Relaxed structures from a DFT study of Lu on Hf's site next to interstitial Cu in HfO2 (P21/c)

They can include metastable forms and reference structures, such as a clean host or a free molecule. Learned potentials proposed many of the starting structures, and made any amorphous part.

A periodic cell (CuHf47LuO96, charge +2), relaxed in r2SCAN:
145
Lattice="-4.2421 10.3633 -5.2226 4.2421 10.3633 5.2226 11.0983 -5.1817 -5.2226" pbc="T T T"
Hf 7.766 7.565 -8.93
O 6.172 6.439 -7.963
O 6.601 9.108 -7.76
O 6.676 3.915 -7.73
O 8.512 1.661 -7.017
O 3.327 6.902 -7.036
O 8.47 6.925 -7.024
Hf 5.076 2.835 -6.747
Hf 5.1 7.935 -6.745
Hf -0.087 7.985 -6.682
Hf 7.241 0.258 -6.312
Hf 2.178 5.365 -6.275
Hf 7.322 5.393 -6.311
Hf 2.187 10.579 -6.295
Hf 7.312 10.581 -6.31
O 3.923 9.479 -6.112
O 9.006 -0.985 -6.006
O 3.914 4.332 -6.027
O 9.036 4.315 -6.04
O -1.185 9.534 -6.027
O 9.033 9.503 -6.029
O 10.881 -3.817 -5.359
O 5.733 11.671 -5.352
O 5.73 1.339 -5.333
O 10.839 1.327 -5.322
O 0.62 6.528 -5.3
O 5.726 6.513 -5.35
O 10.859 6.528 -5.325
O 0.613 11.697 -5.322
O 10.852 11.698 -5.321
Cu 8.545 -2.567 -5.224
O 6.225 3.848 -5.122
O 1.105 9.032 -5.091
O 6.23 9.006 -5.138
O 8.064 0.845 -4.42
O 2.923 6.029 -4.386
O 8.043 6.043 -4.416
O -2.182 11.222 -4.395
O 2.932 11.208 -4.419
O 8.045 11.238 -4.41
Hf 4.667 10.144 -4.164
Hf 9.84 -0.119 -4.125
Hf 4.668 4.973 -4.128
Hf 9.771 4.964 -4.134
Hf -0.451 10.156 -4.106
Hf 9.754 10.155 -4.128
Hf 9.842 15.286 -4.14
Hf 6.863 2.377 -3.695
Hf 12.006 2.402 -3.688
Hf 1.771 7.573 -3.69
Hf 6.883 7.558 -3.701
Hf 11.977 7.606 -3.698
Hf 1.745 12.724 -3.693
Hf 6.853 12.739 -3.7
Hf 12.006 12.716 -3.696
O 8.544 -1.776 -3.574
O 3.535 3.418 -3.456
O 8.558 3.46 -3.434
O -1.618 8.621 -3.417
O 3.502 8.635 -3.444
O 8.602 8.636 -3.416
O -1.634 13.828 -3.427
O 3.468 13.774 -3.427
O 8.557 13.902 -3.412
O 5.294 1.231 -2.716
O 10.424 1.254 -2.715
O 0.194 6.45 -2.702
O 5.306 6.443 -2.727
O 10.439 6.481 -2.739
O 0.175 11.619 -2.707
O 5.299 11.609 -2.743
O 10.401 11.635 -2.711
O 10.846 3.858 -2.569
O 0.802 3.987 -2.571
O 5.188 16.742 -2.632
O 5.753 -1.279 -2.459
O 5.796 3.921 -2.498
O 0.689 9.122 -2.488
O 5.81 9.112 -2.52
O 10.92 9.123 -2.477
O 0.675 14.281 -2.492
O 5.787 14.281 -2.501
O 7.597 1.715 -1.807
O 12.725 1.738 -1.792
O 2.479 1.76 -1.799
O 7.608 6.907 -1.79
O 2.508 6.959 -1.786
O 2.484 12.091 -1.778
O 7.61 12.104 -1.797
O 2.446 17.31 -1.762
Hf -0.606 2.82 -1.675
O 12.817 7.035 -1.658
Hf 4.231 2.802 -1.517
Hf 9.306 2.797 -1.53
Hf -0.878 7.992 -1.527
Hf 4.243 8.006 -1.53
Hf 9.325 7.965 -1.511
Hf -0.895 13.169 -1.518
Hf 4.213 13.158 -1.529
Hf 1.351 0.21 -1.087
Lu 11.496 5.299 -1.103
Hf 1.383 5.443 -1.086
Hf 6.421 5.396 -1.088
Hf 1.32 10.583 -1.067
Hf 6.444 10.571 -1.117
Hf 1.316 15.754 -1.092
O 3.076 4.341 -0.836
O 8.144 4.319 -0.819
O 13.358 4.31 -0.767
O 3.057 9.52 -0.803
O 8.181 9.508 -0.822
O 3.06 14.701 -0.83
O 4.853 6.527 -0.119
O 4.886 11.693 -0.133
O 9.89 6.537 0
O 5.356 3.837 0.117
O 10.41 3.797 0.13
O 0.267 3.872 0.058
O 0.253 9.028 0.099
O 5.375 9.028 0.099
O 10.475 9.017 0.139
O 0.249 14.212 0.13
O 5.363 14.203 0.09
O 0.308 19.389 0.131
O 2.064 6.046 0.815
O 7.128 6.011 0.84
O 12.354 6.232 0.814
O 7.18 11.197 0.804
O 2.067 16.397 0.812
O 2.057 11.241 0.894
Hf 8.847 4.925 1.089
Hf 3.799 4.97 1.09
Hf 3.795 10.145 1.073
Hf 8.876 10.144 1.09
Hf 3.805 15.366 1.059
Hf 5.993 7.554 1.517
Hf 6.074 12.74 1.459
Hf 10.83 7.536 1.665
O 2.622 8.643 1.804
O 7.745 8.6 1.801
O 2.664 13.834 1.809
O 4.43 6.431 2.495
O 4.475 11.641 2.456
O 4.928 9.128 2.716
Hf 3.365 7.988 3.705

A periodic cell (CuHf47LuO96, charge +1, net moment 1 μB), relaxed in r2SCAN:
145
Lattice="-4.2421 10.3633 -5.2226 4.2421 10.3633 5.2226 11.0983 -5.1817 -5.2226" pbc="T T T"
Hf 7.75 7.56 -8.925
O 6.159 6.446 -7.961
O 6.673 3.95 -7.745
O 6.66 9.112 -7.736
O 8.48 1.724 -7.021
O 3.353 6.932 -6.986
O 8.476 6.914 -7.025
Hf 5.117 2.826 -6.765
Hf -0.023 7.983 -6.727
Hf 5.093 7.994 -6.743
Hf 7.292 0.224 -6.307
Hf 2.195 5.396 -6.296
Hf 7.321 5.4 -6.313
Hf 2.19 10.579 -6.299
Hf 7.304 10.578 -6.316
O 3.932 4.331 -6.055
O 9.006 -0.901 -6.025
O 9.036 4.314 -6.027
O -1.197 9.5 -6.037
O 3.927 9.525 -6.05
O 8.998 9.493 -6.044
O 10.851 6.474 -5.355
O 10.851 -3.85 -5.35
O 5.732 1.349 -5.338
O 10.847 1.325 -5.325
O 0.629 6.525 -5.316
O 5.744 6.517 -5.344
O 0.616 11.695 -5.329
O 5.736 11.715 -5.34
O 10.852 11.706 -5.33
O 6.242 3.848 -5.125
O 1.112 9.032 -5.098
O 6.229 9.032 -5.129
O 8.045 0.861 -4.403
O 2.928 6.019 -4.394
O 8.045 6.038 -4.401
O -2.188 11.218 -4.413
O 2.924 11.215 -4.392
O 8.033 11.229 -4.412
Hf 4.668 4.965 -4.15
Hf 9.756 -0.231 -4.136
Hf 9.77 4.979 -4.12
Hf -0.459 10.146 -4.128
Hf 4.659 10.151 -4.145
Hf 9.755 10.158 -4.14
Hf 4.609 15.319 -4.069
Hf 9.767 15.366 -4.141
Hf 11.956 2.341 -3.702
Hf 6.872 2.378 -3.707
Hf 1.763 7.551 -3.699
Hf 6.874 7.561 -3.715
Lu 11.943 7.629 -3.711
Hf 1.741 12.721 -3.689
Hf 6.876 12.744 -3.7
Hf 11.991 12.74 -3.702
O 3.503 8.61 -3.459
O 8.607 13.831 -3.469
O 8.586 -1.733 -3.416
O 3.515 3.438 -3.434
O 8.607 3.444 -3.427
O -1.626 8.632 -3.421
O 8.594 8.627 -3.439
O -1.626 13.816 -3.429
O 3.473 13.785 -3.408
O 5.303 1.254 -2.723
O 10.412 1.256 -2.726
O 0.19 6.433 -2.707
O 5.305 6.429 -2.741
O 0.189 11.608 -2.72
O 5.311 11.625 -2.736
O 10.412 11.651 -2.736
O 5.284 16.789 -2.679
O 10.322 6.407 -2.617
O 5.785 -1.253 -2.479
O 0.74 3.925 -2.478
O 5.808 3.929 -2.505
O 10.915 3.932 -2.471
O 0.688 9.101 -2.482
O 5.808 9.12 -2.538
O 10.85 9.161 -2.476
O 0.689 14.285 -2.518
O 5.785 14.285 -2.484
O 2.509 1.734 -1.791
O 7.594 1.743 -1.787
O 12.74 1.737 -1.804
O 2.51 6.911 -1.804
O 7.568 6.949 -1.771
O 2.486 12.083 -1.751
O 7.629 12.122 -1.814
O 2.491 17.28 -1.788
O 12.751 6.799 -1.747
Hf 4.254 7.954 -1.571
Hf -0.862 2.839 -1.525
Hf 4.239 2.807 -1.52
Hf 9.307 2.798 -1.526
Hf -0.898 7.983 -1.515
Hf 9.31 8.009 -1.524
Hf -0.892 13.17 -1.522
Hf 4.216 13.168 -1.519
Hf 1.339 0.218 -1.098
Hf 1.342 5.407 -1.086
Hf 6.442 5.391 -1.094
Hf 1.329 10.545 -1.077
Hf 6.493 10.591 -1.149
Hf 1.328 15.74 -1.082
O 13.225 4.34 -0.881
Hf 11.315 5.42 -0.947
O 3.063 4.322 -0.812
O 8.183 4.346 -0.808
O 3.112 9.485 -0.847
O 8.194 9.552 -0.837
O 3.056 14.685 -0.813
O 4.866 6.506 -0.114
O 4.908 11.686 -0.149
O 9.879 6.567 -0.021
O 5.466 8.977 0.04
O 0.191 14.275 0.045
O 5.37 3.831 0.106
O 0.246 3.851 0.106
O 10.434 3.861 0.15
O 0.258 9.014 0.134
O 10.472 9.036 0.13
O 5.358 14.199 0.118
O 0.209 19.393 0.079
O 7.139 5.99 0.848
O 12.235 6.041 0.843
O 2.081 6.07 0.816
O 7.16 11.206 0.811
O 2.057 16.4 0.818
Hf 4.02 10.135 0.936
O 2.151 11.123 0.863
Hf 3.799 4.957 1.08
Hf 8.899 10.155 1.094
Hf 3.796 15.33 1.102
Hf 6.034 7.533 1.527
Hf 6.035 12.757 1.531
Hf 11.089 7.585 1.574
O 7.751 8.609 1.781
O 2.623 8.686 1.794
O 2.693 13.829 1.838
O 4.421 6.44 2.506
O 4.458 11.596 2.474
Cu 2.117 10.348 2.606
O 4.949 9.093 2.676
Hf 3.399 7.927 3.706

A periodic cell (CuHf47LuO96), relaxed in r2SCAN:
145
Lattice="-4.2421 10.3633 -5.2226 4.2421 10.3633 5.2226 11.0983 -5.1817 -5.2226" pbc="T T T"
Hf 7.745 7.552 -8.916
O 6.165 6.44 -7.945
O 6.668 3.934 -7.723
O 6.663 9.107 -7.727
O 8.483 1.72 -7.022
O 3.365 6.944 -7.006
O 8.475 6.906 -7.02
Hf 5.098 2.811 -6.752
Hf -0.019 7.995 -6.745
Hf 5.098 7.991 -6.745
Hf 7.289 0.229 -6.303
Hf 2.214 5.415 -6.317
Hf 7.311 5.395 -6.309
Hf 2.198 10.583 -6.307
Hf 7.296 10.569 -6.313
O 3.942 4.346 -6.059
O 9.015 -0.857 -6.022
O 9.02 4.301 -6.033
O -1.189 9.508 -6.039
O 3.929 9.518 -6.044
O 8.996 9.485 -6.037
O 10.806 6.472 -5.374
O 10.855 -3.848 -5.325
O 5.723 1.34 -5.332
O 10.843 1.322 -5.335
O 0.637 6.538 -5.331
O 5.736 6.519 -5.336
O 0.624 11.703 -5.332
O 5.731 11.701 -5.337
O 10.846 11.708 -5.321
O 6.23 3.842 -5.111
O 1.12 9.038 -5.105
O 6.223 9.025 -5.109
O 8.031 0.859 -4.394
O 2.941 6.049 -4.408
O 8.03 6.024 -4.395
O -2.176 11.226 -4.41
O 2.93 11.219 -4.397
O 8.031 11.213 -4.403
Hf 9.76 -0.217 -4.132
Hf 4.667 4.973 -4.143
Hf 9.771 4.958 -4.131
Hf -0.453 10.148 -4.131
Hf 4.66 10.152 -4.138
Hf 9.755 10.153 -4.135
Hf 9.771 15.33 -4.133
Hf 6.87 2.379 -3.694
Hf 11.964 2.352 -3.699
Hf 1.773 7.567 -3.696
Hf 6.876 7.555 -3.702
Hf 1.754 12.735 -3.699
Hf 6.889 12.742 -3.721
Hf 11.992 12.738 -3.699
Lu 11.832 7.574 -3.648
O 3.496 13.82 -3.465
O 8.602 -1.737 -3.431
O 8.603 3.438 -3.429
O 3.501 3.454 -3.431
O -1.623 8.638 -3.42
O 3.496 8.631 -3.43
O 8.6 8.609 -3.436
O -1.625 13.807 -3.425
O 8.615 13.797 -3.442
O 10.399 1.249 -2.723
O 5.294 1.259 -2.721
O 0.199 6.442 -2.722
O 5.295 6.434 -2.727
O 0.202 11.615 -2.727
O 5.311 11.634 -2.735
O 10.412 11.644 -2.727
O 5.297 16.811 -2.712
O 10.3 6.374 -2.641
O 5.791 -1.247 -2.492
O 0.696 3.922 -2.499
O 5.798 3.929 -2.5
O 10.93 3.905 -2.511
O 0.688 9.105 -2.494
O 5.795 9.123 -2.501
O 10.818 9.162 -2.452
O 0.695 14.274 -2.511
O 5.829 14.322 -2.547
O 2.497 1.734 -1.796
O 7.599 1.746 -1.783
O 12.71 1.717 -1.784
O 2.506 6.905 -1.797
O 7.563 6.947 -1.771
O 2.52 12.097 -1.783
O 7.6 12.111 -1.793
O 2.503 17.275 -1.798
O 12.732 6.905 -1.714
Hf 4.272 13.219 -1.628
Hf -0.913 2.816 -1.479
Hf 4.231 2.807 -1.519
Hf 9.337 2.812 -1.528
Hf -0.895 7.988 -1.519
Hf 4.237 7.974 -1.532
Hf 9.308 7.986 -1.5
Hf -0.893 13.171 -1.517
Hf 1.324 0.21 -1.082
Hf 1.33 5.395 -1.086
Hf 6.435 5.394 -1.089
Hf 11.551 5.399 -1.084
Hf 1.322 10.567 -1.085
Hf 6.443 10.588 -1.089
Hf 1.317 15.75 -1.083
O 3.053 4.316 -0.816
O 8.176 4.346 -0.836
O 13.283 4.312 -0.818
O 3.064 9.475 -0.814
O 8.148 9.526 -0.817
O 3.077 14.704 -0.842
O 4.862 6.508 -0.104
O 9.976 6.529 -0.08
O 4.834 11.732 -0.118
O 0.235 3.842 0.114
O 5.363 3.842 0.108
O 10.474 3.841 0.092
O 0.246 9.006 0.105
O 5.376 9.012 0.113
O 10.452 9.033 0.133
O 5.425 14.247 0.074
O 0.195 14.266 0.061
O 0.254 19.395 0.116
Cu 3.29 12.608 0.714
O 2.05 6.018 0.82
O 7.177 6.03 0.817
O 7.153 11.224 0.814
O 2.082 16.426 0.796
O 12.266 6.012 0.851
O 2.034 11.091 0.856
Hf 3.786 4.957 1.091
Hf 8.922 4.99 1.063
Hf 3.792 10.01 1.113
Hf 8.894 10.153 1.096
Hf 3.831 15.373 1.071
Hf 6.017 7.53 1.536
Hf 11.115 7.562 1.531
Hf 6.028 12.761 1.538
O 2.628 8.548 1.797
O 7.728 8.632 1.792
O 2.586 13.93 1.856
O 4.433 6.413 2.513
O 4.428 11.581 2.497
O 4.924 9.072 2.737
Hf 3.342 7.965 3.724
